Computed values

- monoclinic Ca$_2$NaAtO$_6$ (P2$_1$/c, monoclinic): DFT-HSE06 calculated band gap 3.14 eV
- orthorhombic CoSbS$_3$ (Pnma, orthorhombic): DFT-HSE06 calculated band gap 1.05 eV
- cubic PuCaK$_2$O$_6$ (Fm-3m, cubic): DFT-HSE06 calculated band gap 2.45 eV
- PdRuF5 (P-1): DFT-HSE06 calculated band gap 0.40 eV
- tetragonal ZnLa$_2$P$_4$ (P-4m2, tetragonal): DFT-r2SCAN calculated band gap 0.00 eV
- rhombohedral GaNi$_{16}$Sr$_2$ (R3m, rhombohedral): DFT-r2SCAN calculated band gap 0.00 eV
- In2Ga3Bi2 (C2/m): r2SCAN+rVV10 calculated band gap 0.00 eV
- tetragonal Pd$_3$ZrSr$_2$Sb$_4$ (P-4m2, tetragonal): DFT-r2SCAN calculated band gap 0.00 eV
- hexagonal La$_3$LiGeS$_7$ (P6$_3$, hexagonal): DFT-r2SCAN calculated band gap 2.33 eV; vs experimental value: band gap 3.02 eV (hexagonal)
- orthorhombic PtPd$_2$Si (Fmmm, orthorhombic): DFT-HSE06 calculated band gap 0.00 eV
- Sr2BiInS5 (Cmc21): DFT-HSE06 calculated band gap 2.31 eV
- triclinic V$_{13}$BaO$_{18}$ (P-1, triclinic): DFT-HSE06 calculated band gap 1.38 eV